Simulation summary

According to DFT (r2SCAN), NaO₄ScZn₂ (space group P-3m1, trigonal) has a CBM effective mass of 0.35 m0.